DFT results

cubic PuAl3 was studied in r²SCAN, where its magnetic moment equals 0.0 μB/atom.
Heusler Pd2MnAl (Fm-3m, No. 225) was studied in r2SCAN+DMFT at 600 K with a fixed double counting, where its resistivity's change with a tenth of the assumed scattering rate equals 33 %, its paramagnet's power factor at 600 K by DMFT equals 12.8 μW/(cm K²) and its paramagnet's electronic thermal conductivity at 600 K by DMFT equals 23.6 W/(m K).
Within PBEsol, Ag2ZnSnTe4 (I-4, No. 82) (temperature: 300) (remark: without scattering by electrons) is found to have a lattice thermal conductivity in its best direction at 300 K by the Boltzmann equation in PBEsol of 2.23 W/(m K), a mean lattice thermal conductivity with one isotope of each element at 300 K by the Boltzmann equation in PBEsol of 2.24 W/(m K), a lattice thermal conductivity along a at 300 K by the Boltzmann equation in PBEsol of 2.23 W/(m K), a lattice thermal conductivity along b at 300 K by the Boltzmann equation in PBEsol of 2.23 W/(m K) and a lattice thermal conductivity along c at 300 K by the Boltzmann equation in PBEsol of 2.23 W/(m K).
Within r2SCAN, with independent particles, Fe3Ge2 (P-6m2, No. 187) is found to have a film's extinction coefficient k at 365 nm of 2.25 and a film's refractive index n at 365 nm of 2.24.
Within r²SCAN, Ba2VO4 (P2_1/c, No. 14) is found to have a bulk modulus of 69 GPa.
MgZrO3 (R3c) was studied in HSE06, where its theoretical least direct gap equals 6.47 eV.
ordered CdTe0.5Se0.5 (R3m, No. 160) was studied in r²SCAN, where its theoretical band gap equals 0.7 eV.
Within HSE06, Zn2SiS4 (I-4, No. 82) is found to have a volume of 20 Å³/atom.